r²SCAN predicts that TiTaSb (I4/mmm) has a volume per atom of 19.5 Å^3/atom.
r2SCAN+rVV10 gives a (102)-oriented ZrTiPd surface (P4/nmm) a work function φ of 3.80 eV.
HSE gives Na2Sn4O9 (P-3c1) an E_form of -1.65 eV atom⁻¹.
LDA gives YPdAu2 (Pmmn) a compression modulus of 151 GPa.
G0W0 with spin-orbit coupling gives Ga2MoO6 (P42/mnm) a computed VBM–CBM gap of 2.03 eV.
r²SCAN gives a (110)-oriented PrNiGe2 surface (Cmcm) (ISPIN = 1) a work function φ of 3.09 eV.
r²SCAN gives Mo2BC (Cmcm) a volume per atom of 10.3 Å^3/atom.
r²SCAN predicts that MgHfO3 (R3c) has a STH level depth of 2.14 eV and an EST(h⁺) of 0.796 eV.